Calculated properties

HSE06 run on SnAuPd4 (No. 12), +0.75% uniaxial strain along [001] finished: density of states within about 0.2 eV of the Fermi energy = 0.292 states/eV per atom, ΔE vs. the undeformed cell = 0.201 meV/atom, uniaxial normal stress (compression negative) = 0.560 GPa
MACE-MPA-0 (machine-learned potential) run on Co2YMg2 (No. 139) finished: V/N = 18.8 Å³ per atom
LDA run on Sn2ZrS6 (No. 12) finished: V/N = 21.5 Å³ per atom
HSE06+D3 run on Zr3S2Se4 (No. 146), at 0.5 GPa finished: theoretical smallest direct gap = 1.825 eV
PET-OMat-S (machine-learned potential) run on GaAgZr4 (No. 97) finished: V/N = 21.0 Å³ per atom
r2SCAN run on Ru2LaSiAs (No. 107), +1% biaxial strain in the (001) plane finished: V/N = 18.4 Å³ per atom
PBEsol run on Zn3PbSe4 (No. 215) finished: B0 = 53 GPa
PBEsol run on Ru3Hf3BP2 (No. 189) finished: formation enthalpy = -1.04 eV/atom
optB88-vdW run on D022 Pt3V (No. 139), +0.75% uniaxial strain along [110] finished: density of states within about 0.2 eV of the Fermi energy = 0.946 states/eV per atom, Fermi velocity averaged over the Fermi surface = 3.042 10⁵ m/s, spin polarization P close to the Fermi level = 31.02 %, largest single-site spin moment (m_max) = 0.652 μ_B [observed: unstrained Pt3V (phase not stated): ordered moment = 1 μB (for V, 1.7 K, atomically ordered)]
HSE06 run on Sc3Ga2N5 (R-3m), on the lattice of Sc3In2N5 finished: theoretical smallest direct gap = 2.813 eV
r2SCAN run on SnCr2MgO6 (No. 146) finished: formation enthalpy = -2.34 eV/atom
PET-MAD-S 1.6 (machine-learned potential) run on Al5AsSb4 (No. 160), at 1.5 GPa finished: V/N = 27.4 Å³ per atom
HSE06 run on Bi2O2Se (I4/mmm), +1% biaxial strain in the (100) plane finished: lowest q = 0 optical phonon frequency ν_opt (minus sign if imaginary) = -29.17 1/cm
LDA run on CuAgBa2 (No. 160) finished: formation enthalpy = -0.02 eV/atom
r2SCAN run on MgAs2O6 (No. 162) finished: V/N = 9.9 Å³ per atom
r2SCAN run on AlZn3Ni4 (No. 139), at 7.5 GPa finished: a = 3.741 Å, cell length c = 12.75 Å, density = 8.521 g/cm3, average nearest-neighbour interatomic distance = 2.452 Å, min. Al–1NN distance = 2.448 Å, maximum first-shell bond length around aluminum = 2.645 Å
HSE06 run on Ni3PtSr2 (No. 166), on the lattice of Sr2PtPd3 finished: density of states within about 0.2 eV of the Fermi energy = 0.372 states/eV per atom
PBEsol+SOC run on Pt8Co (No. 139) finished: magnetic moment = 0.42 μ_B/atom
PBEsol run on SnPtCd (No. 216) finished: B0 = 109 GPa
PET-OMat-S (machine-learned potential) run on ZnMg2STe2 (No. 44) finished: B0 = 42 GPa
r2SCAN+SOC run on Y3AsTe2 (No. 164), +1.5% biaxial strain in the (0001) plane, other dimensions held finished: density of states within about 0.2 eV of the Fermi energy = 0.456 states/eV per atom, ΔE vs. the undeformed cell = 5.895 meV/atom, average in-plane stress (σxx + σyy)/2 (tensile > 0) = 2.173 GPa
PBEsol run on CsCl-type AgSc finished: density of states within about 0.4 eV of the Fermi energy = 1.038 states/eV per atom, Hill-averaged shear modulus GH = 32.51 GPa, aggregate Young's modulus Y (VRH) = 87.23 GPa, elastic constant C11 = 115.5 GPa, elastic constant C12 = 80.01 GPa, elastic constant C44 = 48.74 GPa
rVV10 run on Ti2GeSSe5 (P3m1) finished: V/N = 22.3 Å³ per atom
MACE-MPA-0 (machine-learned potential) run on Zr2HfBa3O9 (No. 164), +2.25% shear strain between [0001] and [11-20] (remark: without LO-TO splitting) finished: maximum zone-center phonon frequency (no LO-TO splitting) = 747 1/cm
HISS run on Hg5Se4Te (No. 160) finished: theoretical bandgap = 0.00 eV
r2SCAN run on BAlAs2 (Pmm2), +1.5% biaxial strain in the (001) plane finished: ΔE vs. the undeformed cell = 4.468 meV/atom, average in-plane stress (σxx + σyy)/2 (tensile > 0) = 2.601 GPa
PBEsol+DMFT run on Hg2CuAs2O8 (No. 2) finished: max. long-lived d moment (PM state) = 0.842 μ_B, largest unscreened (instantaneous) d-shell local moment = 0.934 μ_B
PBEsol run on Ru2SrS4O2 (No. 5), +2% biaxial strain in the (001) plane, other dimensions held finished: density of states within about 0.2 eV of the Fermi energy = 0.451 states/eV per atom, ΔE vs. the undeformed cell = 9.422 meV/atom, average in-plane stress (σxx + σyy)/2 (tensile > 0) = 3.999 GPa
PET-OMat-S (machine-learned potential) run on spinel In2CdO4 (No. 227), +1% uniaxial strain along [001] finished: ΔE vs. the undeformed cell = 0.338 meV/atom, uniaxial normal stress (compression negative) = 0.685 GPa
HSE06 run on ZrSi3CGe3 (Pmm2) finished: formation enthalpy = 0.08 eV/atom
PBEsol run on CoNi5 (P-62m), on the lattice of CoPd5 finished: magnetic moment = 0.92 μ_B/atom
PET-OMAD-S (machine-learned potential) run on SnHfSiGeO7 (P1), -2.4% uniaxial strain along [001] finished: ΔE vs. the undeformed cell = 2.158 meV/atom, uniaxial normal stress (compression negative) = -2.180 GPa